Calculated properties

crystal	space group	system	method	remark	result
ClF₅KRe	I4mm	-	r2SCAN meta-GGA	-	crystal density 2.967 g/cm3; avg. NN distance rNN 2.029 Å; unit cell dimension a 6.298 Å; unit-cell parameter c 10.04 Å; average F nearest-neighbor distance 1.901 Å; average Cl nearest-neighbor distance 2.301 Å
EuPt₂	Fd3̄m	point defect Ir_Pt, site fraction 1/16	r2SCAN meta-GGA	doubtful	mean density of states in a window of roughly ±0.4 eV centred on EF 2.336 states/eV per atom
Al₆Pt₂Ta₃Ti	P3m1	-	DFT (PBEsol)	-	volume per atom 15.3 Å^3/atom
NiSc₃Zn₂	C2/m	point defect Pd_Ni, site fraction 1/4	DFT (PBEsol)	-	energy of substitution -0.81 eV
Cs2Pt3Se4	Fmmm	P substituting for Se, 1 in 16	r2SCAN meta-GGA	-	computed widest gap in the density of states around EF 1.030 eV; computed energy gap between occupied and unoccupied states 0.349 eV
AlAs₆In₅	Pm	neutral point defect v_In (site 4 of 5), 24-atom supercell, referenced to the pure elements	r2SCAN meta-GGA	doubtful	formation enthalpy 3.83 eV
Se₃TeW₂	P2/m	freestanding sheet, 1-layer-thick film	rVV10	-	cleavage energy Ecl 0.46 J m-2
LiBiF4	I41/a	(001) surface, 11.2 Å film	r2SCAN+D3(BJ)-ATM	-	computed bandgap 5.04 eV
CoFe₃Ta₂	-	(101̄0)-cut slab, thickness: approx. 12 Å, indexing: ordered cell, substitution: Mn for outermost Fe	HSE06 hybrid DFT	-	computed bandgap 0.00 eV
Ta2AgPd3Cu2	I4/mmm	-	DFT (PBEsol)	doubtful	mixing enthalpy with respect to P4/mmm TaAg₂Cu and P4/mmm TaPd₂Cu 0.099 meV/atom
Ba₂Cd(110)	I4/mmm	t_film = 11.9 Å	MACE-MPA-0 (machine-learned potential)	-	surface energy σ 0.32 J m-2
Mg₂NiSi(101̄0)	P6₃/mmc	t_film = 3.5 Å	PET-OMat-S (machine-learned potential)	-	surface energy σ 1.16 J m-2
Ir₅Sn₇	I4mm	point defect Sb_Sn (site 2 of 3), site fraction 1/21	PET-MAD-S 1.6 (machine-learned potential)	-	energy of substitution 0.11 eV
BiCdCl₆K	P312	-	DFT (PBEsol)	-	computed widest gap in the density of states around EF 3.935 eV; computed energy gap between occupied and unoccupied states 3.935 eV
inverse Heusler CoMn₂Sb(110)	-	t_film = 4.2 Å	SCAN+rVV10	-	electron work function 4.23 eV
ytterbium oxybromide	P4/nmm	freestanding sheet, 3L	optB86b-vdW	-	cleavage energy Ecl 0.33 J m-2